First-principles data

crystal	case	method	remark	log10(A / s⁻¹) for the reaction from the adsorbed state at 250 °C	log10 of the surface reaction rate constant relative to the adsorbed state, k in s⁻¹, T = 250 °C
a-SiO2 with a surface OH coverage of 4.1 per nm²	reaction [C5H9O2]* + HfCp(NMe2)3 → NMe2* + [C5H9O2]Hf(C5H5)(NMe2)2 (HfCp(NMe2)3 = (cyclopentadienyl)tris(dimethylamido)hafnium) at a full inhibitor layer of pivalic acid (bound by tBuCOOH + OH* → C5H9O2* + H2O; 2.8 per nm²), less one molecule per cell,, 1.45 nm² supercell, gas pressure 10 Pa	transition-state theory on r²SCAN+rVV10	not checked against measurements; from a constrained structure, not a true saddle; one patch of a glass that a learned potential made; the slab has a lower form; with estimated vibrations	10.5	-6.9
clean (0001) facet of Ru	reaction Hf(OtBu)4 → Hf(OtBu)3* + OtBu* (Hf(OtBu)4 = tetrakis(tert-butoxo)hafnium) at a full inhibitor layer of butanal (bound by butanal → C4H7O* + ½ H2; 3.8 per nm²), less one molecule per cell,, 1.57 nm² supercell, gas pressure 10 Pa	transition-state theory on r²SCAN+rVV10	not checked against measurements; an unconfirmed saddle; the inhibitors move aside, over an unknown barrier; with estimated vibrations	11.8	-7.7
a-HfO2 with a surface OH coverage of 6.7 per nm²	reaction O-H* + HfCl4 → O-HfCl3* + HCl at a full inhibitor layer of pyrrole (bound by pyrrole + OH* → C4H4N* + H2O; 3.3 per nm²), 1.19 nm² supercell, gas pressure 10 Pa	transition-state theory on r²SCAN+rVV10	not checked against measurements; from a constrained structure, not a true saddle; one patch of a glass that a learned potential made; the true top may be higher; with estimated vibrations	13.1	3.3
Cu2O(100) with a bridging OH density of 5.6 nm⁻², as a model of the native oxide on Cu	reaction O-H* + AlMe2(OiPr) → O-AlMe(OiPr)* + CH4 (AlMe2(OiPr) = isopropoxodimethylaluminium), 1.43 nm² supercell, gas pressure 10 Pa	transition-state theory on r²SCAN+rVV10	this method missed its lab check on sticking probabilities; includes a rearrangement of the surface; with estimated vibrations	13.2	6.8
clean (110) facet of Mo	reaction [C6H17N2Si]* + Hf(NMe2)4 → NMe2* + [C6H17N2Si]Hf(NMe2)3* (Hf(NMe2)4 = tetrakis(dimethylamido)hafnium) at a full inhibitor layer of bis(dimethylamino)dimethylsilane (bound by SiMe2(NMe2)2 → SiC6H17N2* + ½ H2; 2.0 per nm²), 1.54 nm² supercell, gas pressure 10 Pa	transition-state theory on r²SCAN+rVV10	not checked against measurements; from a constrained structure, not a true saddle; with estimated vibrations	9.1	-19.9
clean (0001) facet of Co	reaction Ru(tmm)(CO)3 → C7H5O3Ru* + H* (by C-H scission; Ru(tmm)(CO)3 = tricarbonyl(trimethylenemethane)ruthenium) at a full inhibitor layer of acetic acid (bound by AcOH → C2H3O2* + ½ H2; 6.8 per nm²), 1.47 nm² supercell, gas pressure 10 Pa	transition-state theory on r²SCAN+rVV10	not checked against measurements; an unconfirmed saddle; the inhibitors move aside, over an unknown barrier; with estimated vibrations	12.2	-12.8
a-Al2O3 with a surface OH coverage of 7.2 per nm²	reaction O-H* + Mo(MeCp)(CO)2(NO) → O-Mo(CO)2(NO)* + MeCpH (Mo(MeCp)(CO)2(NO) = dicarbonyl(methylcyclopentadienyl)(nitrosyl)molybdenum) at a full inhibitor layer of acetylacetone (enol) (bound by Hacac + OH* → C5H7O2* + H2O; 3.6 per nm²), 1.11 nm² supercell, gas pressure 10 Pa	transition-state theory on r²SCAN+rVV10	not checked against measurements; a surface atom is drawn up, over an unknown barrier; an unconfirmed saddle; one patch of a glass that a learned potential made; the slab has a lower form; with estimated vibrations	11.7	-14.7
clean (110) facet of W	reaction [C4H11O3Si]* + Mo(CO)6 → [C4H11O3Si]Mo(CO)5* + CO at a full inhibitor layer of butyltrihydroxysilane (bound by Si(nBu)(OH)3 → SiC4H11O3* + ½ H2; 5.4 per nm²), less one molecule per cell,, 1.48 nm² supercell, gas pressure 10 Pa	transition-state theory on r²SCAN+rVV10	not checked against measurements; from a constrained structure, not a true saddle; the reference layer relaxed to a lower form; the top may be a constrained point on the way into the layer; with estimated vibrations	10.0	-15.3
clean (111) facet of Cu	reaction CoCp2 → CoC5H5* + C5H5* (CoCp2 = bis(cyclopentadienyl)cobalt), 0.88 nm² supercell, gas pressure 10 Pa	transition-state theory on r²SCAN+rVV10	this method missed its lab check on sticking probabilities; a higher saddle may lie on the way; with estimated vibrations	11.8	-1.6
clean TiN (100) facet	reaction HBpin → C6H12BO2* + H* (by C-H scission, with the H going to the surface's N; HBpin = pinacolborane), 1.16 nm² supercell, gas pressure 10 Pa	transition-state theory on r²SCAN+rVV10	this method missed its lab check on sticking probabilities; with estimated vibrations	14.0	1.1
Si(100)-(2×1), with one H on each dimer atom	reaction Si-H* + GeCl4 → Si-GeCl3* + HCl, 1.18 nm² cell, gas at 10 Pa	transition-state theory on r²SCAN+rVV10	this method missed its lab check on sticking probabilities; other bonds change too; with estimated vibrations	13.3	-2.0
a-Si3N4 with 4.3 NH2/nm² and 4.3 NH/nm²	reaction Mo(CO)6 → Mo(CO)5* + CO at a full inhibitor layer of pivalic acid (bound by tBuCOOH + NH2* → C5H9O2* + NH3; 3.4 per nm²), less one molecule per cell,, 1.16 nm² supercell, gas pressure 10 Pa	transition-state theory on r²SCAN+rVV10	not checked against measurements; its edge-sharing tetrahedra may be unusually reactive; one patch of a glass that a learned potential made; the slab has a lower form; with estimated vibrations	12.2	-4.4
amorphous WO3 with 4.1 OH per nm² (a model of tungsten's native oxide)	reaction Hf(MeCp)2Me2 → Hf(MeCp)2Me* + Me* (Hf(MeCp)2Me2 = dimethylbis(methylcyclopentadienyl)hafnium), 1.46 nm² cell, gas at 10 Pa	transition-state theory on r²SCAN+rVV10	this method missed its lab check on sticking probabilities; one patch of a glass that a learned potential made; with estimated vibrations	11.9	4.5
clean (111) facet of Pt	reaction RuCpEt(CO)2 → Ru(C5H5)(CO)2* + Et* (RuCpEt(CO)2 = dicarbonyl(cyclopentadienyl)(ethyl)ruthenium), 1.07 nm² supercell, gas pressure 10 Pa	transition-state theory on r²SCAN+rVV10	this method missed its lab check on sticking probabilities; a lower path may exist; its electronic state is in doubt; with estimated vibrations	12.8	4.1
a-MoO3 surface (4.1 OH nm⁻²) representing the native oxide of molybdenum	reaction O-H* + MoO2(acac)2 → O-MoO(OH)(acac)2* (MoO2(acac)2 = bis(acetylacetonato)dioxomolybdenum), 1.46 nm² supercell, gas pressure 10 Pa	transition-state theory on r²SCAN+rVV10	this method missed its lab check on sticking probabilities; an upper limit; from a constrained structure, not a true saddle; one patch of a glass that a learned potential made; with estimated vibrations	11.1	2.8
hydroxylated monoclinic ZrO2(-111), with 4.5 bridging OH per nm², carrying the product of Mo(CO)6 → Mo(CO)5* + CO	reaction Mo(CO)5* + H2 → Mo(CO)4(H2)* + CO, 1.33 nm² cell, gas at 10 Pa	transition-state theory on r²SCAN+rVV10	not checked against measurements; the ligand could probably leave far faster unaided	14.3	3.1